Calculated properties

* (2×1) Si(100) with F on every dimer atom, one each, etch step (*Ge)(*Si)(*SiF)SiF + F2(g) → (*Ge)(*Si)SiF2 + *SiF2 (F2 breaking the Si-Si dimer bond; Ge in place of one of the site's Si neighbours), surface unit cell of 1.18 nm²: r2SCAN+rVV10 ZPE(product) − ZPE(separated reactants) 0.09 eV
* unpassivated monoclinic HfO2(-111) surface, reaction Hf(NMe2)4 → Hf(NMe2)3* + NMe2* (dissociative adsorption), surface cell area 1.31 nm²: r2SCAN+rVV10 (remark: other bonds change too) ZPE contribution to the overall reaction energy, from the separated reactants to the product -0.02 eV
* Si0.5Ge0.5(100) 2×1 with a single Cl bonded to each dimer atom, etch step (*Ge)(*Si)SiCl2 → the surface without it + SiCl2(g) (SiCl2 leaving; once the site has reacted with 1 Cl2), surface unit cell of 1.22 nm²: r2SCAN+rVV10 (remark: includes the strain of a crowded layer; one random arrangement of the alloy) ΔZPE of reaction with the products at infinite separation -0.09 eV